We ran r2SCAN-D4//ωB97X-D3(BJ) on electron-impact cracking of PtOBr gas to PtBr⁺ + O + 2e⁻ (remark: not checked against measurements; a ground state's spin is unsure) and found that its thermochemical threshold energy at 0 K is 13.79 eV.
When O⁺ fragment ion production via e⁻ + RhOCl → RhCl + O⁺ + 2e⁻ in the gas phase is calculated with CCSD(T)//ωB97X-D3(BJ) (remark: not checked against measurements; a large triples correction), the thermochemical threshold energy at 0 K is 17.46 eV.
When OH⁻ formation from SiCl(OH)₃ by gas-phase DEA with loss of neutral SiCl(OH)₂ is calculated with PBE0-D3(BJ)//ωB97X-D3(BJ) (remark: not checked against measurements), the thermochemical threshold energy at 0 K is 3.94 eV.
When the gas-phase ion-pair formation e⁻ + GeMe3F → GeMe3⁺ + F⁻ + e⁻ is calculated with r2SCAN-D4//ωB97X-D3(BJ) (remark: not checked against measurements), the thermochemical threshold energy at 0 K is 8.77 eV.